[r2SCAN meta-GGA] MnCoRhSb(110) slab (space group F-43m, cubic): specific surface energy = 1.33 J/m²
[r2SCAN meta-GGA] SrCoN (space group I4/mmm, tetragonal): formation energy = -0.53 eV atom⁻¹
[r²SCAN+rVV10] Mn2GeSe5 (space group P-1, triclinic): D_calc = 5.22 g/cm3, E_compound − E_competing phases = 36 meV per atom, cohesive energy per atom = 3.63 eV atom⁻¹
[r2SCAN meta-GGA] RuSi2O6 (space group P21, monoclinic): formation energy = -2.35 eV atom⁻¹
[HSEsol] chalcopyrite MgSiSb2: calculated minimum vertical gap between the valence and conduction bands = 1.37 eV, calculated electronic band gap E_g with SOC included = 1.22 eV, D_calc = 4.18 g/cm3, E_compound − E_competing phases = 102 meV per atom
[r2SCAN meta-GGA] InTiWN2 (space group Amm2, orthorhombic): formation energy = -0.90 eV atom⁻¹
[r2SCAN meta-GGA] MgSi2C2O (space group R3m, rhombohedral): total magnetic moment per atom = 0.00 μB per atom
[HSE06 hybrid DFT] K4SrCr3O12 (space group P-3): calculated minimum vertical gap between the valence and conduction bands = 4.59 eV, D_calc = 2.72 g/cm3, E_compound − E_competing phases = 0 meV per atom